Within SevenNet-0 (machine-learned potential), Sc2Zr2Ag in I4/mmm (remark: without LO-TO splitting) is found to have a maximum zone-center phonon frequency (no LO-TO splitting) of 157 cm⁻¹.